DFT results

Task: estimate the r2SCAN+rVV10 result for the reaction [I]* + HfCp(NMe2)3 → NMe2* + [I]Hf(C5H5)(NMe2)2 (HfCp(NMe2)3 = (cyclopentadienyl)tris(dimethylamido)hafnium) at a full inhibitor layer of iodoethane (bound by EtI → C2H5* + I*; 1.7 per nm²), less one molecule per cell, on amorphous HfO2 with 6.7 OH per nm² (1.19 nm² cell) (remark: one patch of a glass that a learned potential made).
Answer: atoms-in-molecules (AIM) charge of the reacting I atom at the transition state -0.67 e and atoms-in-molecules (AIM) charge of the reacting N atom at the transition state -1.25 e